Calculated properties

| formula | symmetry | system | theory | remark | result |
|---|---|---|---|---|---|
| Ga | I4̄3d | +1.6% uniaxial strain along [111] | LDA | - | mean density of states in a window of roughly ±0.2 eV centred on EF 0.412 states/eV per atom |
| TiW | Pm-3m | -2.4% uniaxial strain along [111] | PW91 | - | mean density of states in a window of roughly ±0.2 eV centred on EF 1.674 states/eV per atom; mean Fermi velocity ⟨vF⟩ 4.408 10⁵ m/s |
| Ta₂Nb₂CN₃ | P6̄m2 | +0.8% biaxial strain in the (0001) plane | SCAN | doubtful | mean density of states in a window of roughly ±0.2 eV centred on EF 0.363 states/eV per atom |
| GeSi₃C₃Sn | Cm | +2.25% biaxial strain in the (001) plane | LDA | - | mean density of states in a window of roughly ±0.2 eV centred on EF 0.072 states/eV per atom |